Computed values

Calculations on a surface Zr atom (bonded to 6 O, and to I of the adsorbate; 1.3 Å below the adsorbate-free surface's top heavy atom; one of 3 alike) beside reacted SiH2I2 (split into H2ISi (on O and Zr) and I (on Zr)) on bare monoclinic ZrO2(-111) (coverage 0.75 per nm²) with r2SCAN ΔSCF on r2SCAN+rVV10 geometries (remark: its lab check passed, but had no case like this; its calibration, in a metal, may not carry over; other products may be lower; less sure for a transition metal in a compound) yield a binding energy Eb of the zirconium 3d5/2 level with respect to the vacuum level of the surface without adsorbates (calibrated to one measured line) of 186.69 eV.